DFT results

ordered Cd₀.₂Hg₀.₈Se₀.₂Te₀.₈ [No. 44]; GGA-PBEsol (remark: without LO-TO splitting); maximum zone-center phonon frequency (no LO-TO splitting): 153 cm^-1